1. Nb3W5 (Im-3m): DFT (LDA) DOS near EF (about ±0.2 eV) 0.430 states/eV per atom